Relaxed structures from a DFT study of Si on Al's site next to interstitial H in LaAlO3 (R-3c)

They can include metastable forms and reference structures, such as a clean host or a free molecule. Learned potentials proposed many of the starting structures, and made any amorphous part.

A periodic cell (Al31HLa32O96Si), relaxed in HSE06:
161
Lattice="0 0 -13.0697 0 -12.3752 4.3566 -10.7172 6.1876 4.3566" pbc="T T T"
O -1.445 -0.59 -11.977
O -1.24 -2.247 -9.871
La -2.663 -4.656 -9.805
La -0.024 0 -9.814
O -0.119 -4.699 -9.742
O -2.815 -0.057 -9.74
Al -2.674 -7.735 -8.705
Al -2.677 1.525 -8.714
Al -8.027 1.555 -8.699
O -2.528 -6.146 -7.684
La -2.646 -1.573 -7.662
O -5.269 -1.444 -7.714
O -7.874 3.143 -7.651
O -1.436 -8.605 -7.571
O -4.106 -8.338 -7.597
O -4.108 -3.93 -7.56
O -6.783 -3.69 -7.612
O -1.423 -3.71 -7.622
O -1.438 0.685 -7.572
O -4.132 0.834 -7.577
O -9.432 0.937 -7.604
La -10.701 3.096 -7.618
O -9.486 5.292 -7.604
O -6.681 0.664 -7.461
Al -0.006 -9.271 -6.529
Al -2.663 -4.66 -6.53
Si -5.304 -0.109 -6.53
Al -0.012 0.001 -6.528
H -6.285 2.572 -5.867
O -3.921 -0.958 -5.691
O -1.264 -10.225 -5.457
O -3.942 -10.002 -5.481
O -3.935 -5.605 -5.475
O -1.227 -5.355 -5.506
O -6.607 -5.338 -5.502
O -6.541 -1.012 -5.542
O -1.255 -0.968 -5.459
O -9.263 -0.728 -5.523
O -9.288 3.711 -5.45
O -5.511 -7.784 -5.393
O -0.158 -7.77 -5.382
La -8.039 -7.732 -5.43
La -2.679 -7.745 -5.442
O -8.175 -3.153 -5.38
La -5.325 -3.151 -5.437
La -8.046 1.525 -5.443
La -2.717 1.524 -5.436
O -2.748 -3.225 -5.329
O -5.145 1.048 -5.277
Al -5.364 -6.195 -4.356
Al -8.035 -1.568 -4.363
Al -2.673 -1.596 -4.375
Al -10.705 3.088 -4.361
O -7.897 0.028 -3.354
O -2.604 0.044 -3.395
La -5.349 -9.276 -3.303
O -2.577 -9.265 -3.325
La -0.017 -9.28 -3.265
O -6.804 -6.773 -3.266
La -2.668 -4.654 -3.262
O -10.577 -4.603 -3.323
La -8.052 -4.632 -3.257
O -5.216 -4.598 -3.332
O -4.103 -2.162 -3.265
O -9.473 -2.148 -3.261
La -10.714 -0.002 -3.263
La -0.008 -0.007 -3.279
O -6.799 2.475 -3.347
O -10.596 4.685 -3.328
O -4.098 -7.039 -3.236
O -1.427 -6.806 -3.242
O -6.784 -2.402 -3.231
O -1.431 -2.395 -3.194
La -5.35 -0.016 -3.222
O -9.48 2.221 -3.208
O -4.127 2.27 -3.207
Al -8.05 -7.672 -2.151
Al -2.702 -7.747 -2.176
Al -5.356 -3.088 -2.184
Al -8.032 1.546 -2.2
Al -2.695 1.549 -2.191
O -6.589 0.881 -1.162
O -4.012 -8.704 -1.143
O -1.286 -8.447 -1.132
La 0 -6.21 -1.083
O -8.342 -6.09 -1.12
La -5.336 -6.122 -1.082
O -1.24 -4.068 -1.106
O -6.621 -4.009 -1.11
O -3.915 -3.774 -1.142
O -9.307 -3.69 -1.102
La -8.035 -1.553 -1.089
La -2.669 -1.562 -1.091
O -9.266 0.592 -1.098
O -3.917 0.589 -1.098
La -10.712 3.078 -1.095
O -8.156 3.054 -1.052
O -0.142 -10.886 -1.012
O -2.818 -6.255 -1.005
O -5.494 -1.594 -1.017
O -0.146 -1.607 -1.024
O -6.7 -7.954 -0.885
Al -0.013 -9.295 -0.001
Al -5.426 -9.198 -0.036
Al -8.066 -4.613 -0.009
Al -2.667 -4.644 0.007
Al -10.713 -0.008 0.001
Al -5.358 0.004 0
Al -0.005 -0.01 -0.008
Al -8.038 4.639 -0.001
O -7.888 -3.045 1.036
O -2.529 -3.044 1.015
O -10.58 1.59 1.02
O -5.218 1.59 1.024
O -1.433 -9.889 1.111
La -8.059 -7.695 1.079
O -5.152 -7.701 1.106
La -2.689 -7.746 1.101
O -6.795 -5.511 1.108
O -1.419 -5.502 1.147
O -9.473 -5.227 1.122
O -4.102 -5.22 1.116
La -5.366 -3.087 1.089
O -4.125 -0.869 1.15
O -6.801 -0.582 1.096
La -8.041 1.56 1.079
O -6.798 3.765 1.143
O -9.467 4.03 1.096
O -9.472 -0.858 1.156
Al -5.353 -6.185 2.184
Al -2.679 -1.554 2.168
Al -8.037 -1.548 2.182
Al -10.714 3.087 2.181
Al -5.364 3.086 2.174
O -1.253 -11.533 3.191
La -5.352 -9.272 3.237
O -9.299 -6.866 3.237
O -9.3 -2.499 3.248
O -6.598 -2.238 3.207
O -9.274 2.404 3.225
O -2.819 -9.329 3.34
O -6.608 -7.124 3.263
O -1.236 -7.148 3.256
O -3.913 -6.846 3.25
La -8.048 -4.652 3.264
O -5.508 -4.687 3.329
O -3.926 -2.502 3.263
La -5.355 -0.01 3.25
O -6.605 2.125 3.273
O -8.143 -0.056 3.374
Al -5.364 -3.107 4.348
La -2.687 -10.821 5.438
La -5.363 -6.194 5.445
O -7.898 -6.146 5.385
La -8.041 -1.565 5.446
O -10.583 -1.504 5.366
O -9.468 -3.956 5.496
Al -8.037 -4.648 6.536
Al -10.706 -0.014 6.533
O -9.295 -5.595 7.606
La -10.713 -3.11 7.621

A periodic cell (Al31HLa32O96Si), relaxed in DD-r2SCAN (22.6% exact exchange):
161
Lattice="0 0 -13.0462 0 -12.3347 4.3487 -10.6821 6.1673 4.3487" pbc="T T T"
O -1.408 -0.632 -11.948
La -2.654 -4.638 -9.783
O -1.258 -2.261 -9.83
La -0.014 0.003 -9.789
O -0.088 -4.671 -9.737
O -2.771 -0.047 -9.73
Al -2.661 -7.711 -8.685
Al -7.998 1.548 -8.679
Al -2.664 1.52 -8.694
O -5.275 -1.454 -7.672
O -1.399 -8.554 -7.57
O -4.063 -8.355 -7.579
O -2.549 -6.137 -7.648
O -4.065 -3.897 -7.558
O -6.73 -3.721 -7.591
O -1.39 -3.739 -7.602
La -2.633 -1.571 -7.635
O -1.402 0.706 -7.57
O -4.088 0.789 -7.558
O -9.375 0.89 -7.587
La -10.663 3.085 -7.599
O -7.88 3.12 -7.621
O -9.423 5.299 -7.602
O -6.63 0.678 -7.463
Al -0.001 -9.242 -6.513
Al -8.007 -4.633 -6.517
Al -2.651 -4.644 -6.514
Si -5.282 -0.102 -6.512
Al -10.669 -0.014 -6.522
Al -0.006 0 -6.511
H -6.28 2.556 -5.874
O -3.935 -0.964 -5.649
O -3.949 -9.995 -5.455
O -3.942 -5.544 -5.458
O -1.249 -5.361 -5.473
O -6.609 -5.345 -5.47
O -6.536 -0.959 -5.52
O -9.255 -0.746 -5.491
O -1.279 -10.152 -5.444
La -8.01 -7.706 -5.416
O -5.455 -7.749 -5.393
La -2.666 -7.717 -5.428
O -0.121 -7.733 -5.385
La -10.677 -3.097 -5.433
O -8.109 -3.13 -5.382
La -5.312 -3.139 -5.423
O -1.274 -0.919 -5.446
La -8.02 1.52 -5.431
La -2.689 1.525 -5.42
O -9.281 3.741 -5.438
O -2.705 -3.196 -5.335
O -5.105 1.073 -5.28
Al -2.66 -1.589 -4.362
Al -5.342 -6.176 -4.343
Al -8.004 -1.563 -4.349
Al -10.667 3.078 -4.348
O -2.617 0.031 -3.365
La -0.009 -9.252 -3.255
La -5.329 -9.248 -3.29
O -2.592 -9.245 -3.301
O -6.75 -6.794 -3.251
O -10.567 -4.598 -3.297
O -5.227 -4.593 -3.307
La -2.656 -4.641 -3.253
O -4.062 -2.195 -3.254
La -10.674 -0.005 -3.253
O -7.898 0.018 -3.328
La 0 -0.011 -3.265
O -6.746 2.425 -3.336
O -10.588 4.657 -3.301
O -4.054 -6.995 -3.24
O -1.393 -6.826 -3.229
La -8.019 -4.62 -3.249
O -6.732 -2.373 -3.234
O -1.394 -2.366 -3.203
O -9.412 -2.183 -3.249
La -5.326 -0.017 -3.223
O -9.419 2.236 -3.214
O -4.08 2.281 -3.213
Al -2.689 -7.724 -2.168
Al -5.334 -3.079 -2.174
Al -8.001 1.541 -2.192
Al -2.681 1.542 -2.182
Al -8.019 -7.65 -2.142
O -4.018 -8.639 -1.136
O -1.305 -8.443 -1.107
O -8.275 -6.063 -1.127
La -5.323 -6.11 -1.075
O -6.617 -3.959 -1.101
O -1.258 -4.012 -1.101
O -3.923 -3.781 -1.119
O -9.298 -3.702 -1.078
La -2.659 -1.555 -1.084
La -8.007 -1.545 -1.083
O -9.258 0.632 -1.094
O -3.925 0.628 -1.093
O -6.588 0.853 -1.143
La -10.673 3.07 -1.087
O -8.091 3.053 -1.06
O -0.099 -10.837 -1.023
O -2.779 -6.225 -1.015
O -5.44 -1.581 -1.024
O -0.108 -1.59 -1.035
O -6.69 -7.956 -0.868
Al -0.007 -9.263 0.005
Al -5.401 -9.177 -0.03
Al -8.033 -4.6 -0.004
Al -2.657 -4.629 0.011
Al -10.674 -0.008 0.006
Al -5.336 0.002 0.003
Al 0 -0.01 -0.002
Al -8.006 4.623 0.005
O -2.549 -3.046 1.036
O -10.573 1.572 1.039
O -5.23 1.573 1.041
O -1.397 -9.902 1.114
La -8.029 -7.674 1.09
O -5.161 -7.688 1.124
La -2.678 -7.725 1.102
O -6.743 -5.475 1.096
O -1.385 -5.463 1.13
O -9.413 -5.255 1.123
O -4.06 -5.246 1.12
La -5.341 -3.081 1.091
O -7.889 -3.048 1.057
O -9.408 -0.833 1.14
O -4.079 -0.843 1.137
O -6.748 -0.625 1.1
La -8.008 1.55 1.084
O -6.744 3.776 1.13
O -9.405 3.971 1.101
Al -5.332 -6.166 2.186
Al -8.006 -1.543 2.183
Al -2.665 -1.549 2.172
Al -10.675 3.076 2.181
Al -5.341 3.074 2.176
O -1.271 -11.517 3.21
La -5.331 -9.242 3.238
O -9.291 -2.446 3.246
O -6.601 -2.253 3.227
O -9.267 2.371 3.239
O -2.773 -9.288 3.323
O -6.608 -7.059 3.263
O -1.253 -7.082 3.255
O -9.292 -6.871 3.253
O -3.923 -6.847 3.266
O -5.453 -4.66 3.313
La -8.017 -4.634 3.264
O -3.936 -2.451 3.261
La -10.679 -0.017 3.272
La -5.333 -0.01 3.251
O -6.604 2.158 3.27
O -8.082 -0.045 3.355
Al -5.341 -3.096 4.346
La -2.672 -10.791 5.433
La -5.34 -6.179 5.44
O -7.902 -6.137 5.396
La -8.011 -1.563 5.439
O -10.576 -1.511 5.379
O -9.404 -3.918 5.474
O -9.285 -5.533 7.597

A periodic cell (Al31HLa32O96Si), relaxed in r2SCAN:
161
Lattice="0 0 -13.1111 0 -12.3986 4.3704 -10.7375 6.1993 4.3704" pbc="T T T"
O -1.427 -0.62 -12.01
O -1.255 -2.268 -9.888
La -2.667 -4.663 -9.831
O -0.095 -4.701 -9.777
O -2.793 -0.051 -9.773
La -0.015 0.002 -9.838
Al -2.675 -7.751 -8.728
Al -2.677 1.528 -8.737
Al -8.04 1.556 -8.723
O -2.553 -6.164 -7.694
La -2.646 -1.578 -7.676
O -5.296 -1.457 -7.718
O -7.91 3.141 -7.664
O -1.417 -8.605 -7.598
O -4.094 -8.383 -7.617
O -4.096 -3.923 -7.587
O -6.776 -3.725 -7.632
O -1.406 -3.743 -7.641
O -1.419 0.703 -7.599
O -4.119 0.808 -7.597
O -9.433 0.91 -7.626
La -10.719 3.101 -7.637
O -9.483 5.319 -7.631
O -6.675 0.678 -7.492
Al -10.724 -0.014 -6.554
Al -0.002 -9.289 -6.545
Al -8.048 -4.657 -6.55
Al -2.665 -4.669 -6.546
Si -5.31 -0.104 -6.546
Al -0.006 0 -6.544
H -6.308 2.569 -5.897
O -3.945 -0.964 -5.686
O -1.276 -10.219 -5.469
O -3.96 -10.04 -5.488
La -2.68 -7.758 -5.454
O -3.953 -5.588 -5.485
O -6.632 -5.366 -5.507
O -1.244 -5.382 -5.509
La -5.338 -3.156 -5.45
La -10.731 -3.114 -5.46
O -6.562 -0.979 -5.547
O -1.27 -0.94 -5.472
O -9.293 -0.744 -5.527
La -8.06 1.528 -5.458
O -9.319 3.745 -5.464
O -5.493 -7.794 -5.413
O -0.13 -7.778 -5.404
La -8.051 -7.746 -5.443
O -8.16 -3.151 -5.401
O -2.728 -3.219 -5.354
La -2.705 1.531 -5.447
O -5.137 1.075 -5.3
Al -5.37 -6.208 -4.364
Al -8.046 -1.571 -4.371
Al -2.673 -1.598 -4.383
Al -10.722 3.094 -4.37
O -2.623 0.037 -3.389
O -6.79 2.451 -3.353
La -5.358 -9.297 -3.304
O -2.598 -9.289 -3.323
La -0.01 -9.299 -3.271
O -6.797 -6.814 -3.27
La -2.67 -4.665 -3.269
O -10.614 -4.618 -3.32
La -8.061 -4.643 -3.264
O -5.246 -4.612 -3.33
O -9.472 -2.179 -3.267
O -4.092 -2.193 -3.272
La -10.73 -0.004 -3.269
O -7.931 0.022 -3.35
La -0.001 -0.01 -3.282
O -10.634 4.687 -3.325
O -4.086 -7.036 -3.247
O -1.41 -6.846 -3.247
O -6.777 -2.391 -3.243
O -1.412 -2.385 -3.21
La -5.355 -0.017 -3.237
O -9.477 2.242 -3.221
O -4.112 2.286 -3.221
Al -2.703 -7.763 -2.178
Al -8.062 -7.69 -2.155
Al -5.362 -3.095 -2.186
Al -8.043 1.548 -2.203
Al -2.695 1.55 -2.192
O -6.613 0.864 -1.155
O -4.028 -8.698 -1.139
O -1.3 -8.481 -1.122
O -8.327 -6.1 -1.125
La -5.349 -6.14 -1.081
O -6.643 -3.993 -1.106
O -1.255 -4.048 -1.104
O -3.934 -3.797 -1.133
O -9.336 -3.716 -1.093
La -8.048 -1.554 -1.088
La -2.672 -1.564 -1.09
O -9.296 0.621 -1.097
O -3.935 0.616 -1.096
La -10.728 3.085 -1.093
O -8.141 3.064 -1.059
O -0.109 -10.9 -1.02
O -2.799 -6.263 -1.012
O -5.477 -1.593 -1.023
O -0.118 -1.603 -1.033
O -6.716 -7.995 -0.881
Al -0.008 -9.312 0.005
Al -5.427 -9.223 -0.027
Al -2.67 -4.653 0.011
Al -8.075 -4.623 -0.004
Al -10.73 -0.008 0.006
Al -5.363 0.002 0.003
Al -0.001 -0.01 -0.003
Al -8.048 4.647 0.004
O -2.554 -3.057 1.033
O -10.619 1.585 1.037
O -5.248 1.586 1.04
O -1.415 -9.937 1.118
La -2.691 -7.763 1.109
La -8.069 -7.714 1.092
O -5.18 -7.723 1.123
O -6.788 -5.51 1.109
O -1.403 -5.497 1.146
O -9.472 -5.266 1.128
O -4.091 -5.258 1.124
O -7.921 -3.059 1.054
La -5.369 -3.096 1.097
O -6.794 -0.612 1.103
La -8.05 1.559 1.088
O -6.79 3.789 1.144
O -9.464 4.008 1.104
O -4.111 -0.854 1.15
O -9.468 -0.843 1.155
Al -5.359 -6.198 2.197
Al -8.048 -1.551 2.194
Al -2.68 -1.557 2.182
Al -10.73 3.092 2.192
Al -5.369 3.09 2.187
O -1.267 -11.571 3.216
O -6.624 -2.259 3.233
O -9.305 2.391 3.247
La -5.358 -9.291 3.255
O -2.796 -9.341 3.346
O -6.631 -7.111 3.28
O -1.249 -7.134 3.273
O -9.329 -6.9 3.259
O -3.933 -6.876 3.274
La -8.059 -4.659 3.279
O -5.49 -4.689 3.336
O -9.329 -2.476 3.264
O -3.946 -2.479 3.279
La -10.735 -0.018 3.288
La -5.361 -0.01 3.266
O -6.63 2.154 3.287
O -8.133 -0.05 3.379
Al -5.369 -3.113 4.367
O -7.935 -6.164 5.415
O -10.623 -1.514 5.398
La -2.686 -10.845 5.461
La -5.368 -6.21 5.467
O -9.465 -3.945 5.511
La -8.053 -1.57 5.466
O -9.323 -5.578 7.636
